DFT results

When La5CoRh intermetallic (space group P2_1/m, no. 11) is calculated with r²SCAN, the occupation n_5d per La atom is 2.2, the centre of gravity of the occupied La 5d states with respect to the Fermi energy is -1.49 eV, the occupation n_4f per La atom is 0.2, the centre of gravity of the occupied La 4f states with respect to the Fermi energy is -1.56 eV, the occupation n_3d per Co atom is 7.9 and the centre of gravity of the occupied Co 3d states with respect to the Fermi energy is -1.73 eV.

We ran r²SCAN on Ca3Al5 intermetallic (space group P6_3/mmc, no. 194) and found that its occupation n_3p per Al atom is 2.6 and its centre of gravity of the occupied Al 3p states with respect to the Fermi energy is -2.54 eV.

When samarium holmium nitride (Sm4HoN5) (space group I4, no. 79) is calculated with r²SCAN (remark: 4f levels left out), the calculated E_g is 0.25 eV.

When Ag6GaAl5 intermetallic (space group C2/m, no. 12) is calculated with r²SCAN, the unscreened plasma frequency is 7.18 eV, the root-mean-square Fermi velocity is 10.3 ×10⁵ m/s, the interconnect figure of merit ρλ is 10.4 ×10⁻¹⁶ Ω m², the plasma frequency along the direction where it is lowest is 6.24 eV, the maximum Drude plasma frequency is 7.87 eV and the figure of merit ρλ along the optimal transport axis is 8.70 ×10⁻¹⁶ Ω m².

We ran r²SCAN on scandium rhodium iridium boride (Sc2Rh4Ir2B) (space group I4/mmm, no. 139) and found that its interband part of Im ε(ω) at a photon energy of 0.5 eV is 54, its interband part of Im ε(ω) at a photon energy of 0.75 eV is 55, its interband part of Im ε(ω) at a photon energy of 1 eV is 43, its interband part of Im ε(ω) at a photon energy of 1.25 eV is 26, its interband part of Im ε(ω) at a photon energy of 1.5 eV is 21 and its interband part of Im ε(ω) at a photon energy of 2 eV is 14.

When ZrTi intermetallic (space group Pmc2_1, no. 26) is calculated with r²SCAN, the Zr 4d PDOS at E_F (states/eV/Zr atom) is 0.60 and the Ti 3d PDOS at E_F (states/eV/Ti atom) is 0.73.

We ran r²SCAN on nickel palladium telluride (NiPd2Te2) (space group Ibam, no. 72) and found that its density of electronic states at ε_F is 0.52 per eV per atom.

When Y3Co8Al intermetallic (space group R3m, no. 160) is calculated with r²SCAN, the mean Bader charge on yttrium atoms is 1.48 e, the mean Bader charge on cobalt atoms is -0.63 e and the mean Bader charge on aluminum atoms is 0.57 e.